Calculations on L21 Ru2CrSi with DFT-r2SCAN yield a heat of formation of -0.5 eV/atom. Calculations on Li2TcF6 in P42/mnm with DFT-r2SCAN yield a heat of formation of -2.8 eV/atom. Calculations on triclinic C12H8AgF6N6P in P-1 with r²SCAN+rVV10 yield a heat of formation of -0.5 eV/atom. With DFT-r2SCAN, we obtain for orthorhombic Al5 La1 Ni1 Pt1 in Imm2 a heat of formation of -0.8 eV/atom. Calculations on In3Ga5O12 in Ia-3d with DFT-r2SCAN yield a heat of formation of -2.0 eV/atom. With DFT-r2SCAN, we obtain for orthorhombic Hf2 Pd1 Pt1 in Amm2 a heat of formation of -1.0 eV/atom. Calculations on NbFeB4 in P6/mmm with DFT-r2SCAN yield a heat of formation of -0.4 eV/atom. Calculations on tetragonal As1 P2 Sn3 in I4/mmm with DFT-r2SCAN yield a heat of formation of 0.0 eV/atom. With DFT-r2SCAN, we obtain for orthorhombic Fe1 Ge2 Zr3 in Pnma a heat of formation of -0.6 eV/atom. Calculations on monoclinic Br5 Cu1 K1 Pu1 in C2/c with r²SCAN+U yield a heat of formation of -1.6 eV/atom. Calculations on hexagonal Al3 Co2 Cu1 Zr3 in P-62m with DFT-r2SCAN yield a heat of formation of -0.5 eV/atom. Calculations on monoclinic C8H16Br2CuN8O2 in P21/c with r²SCAN+rVV10 yield a heat of formation of -0.1 eV/atom.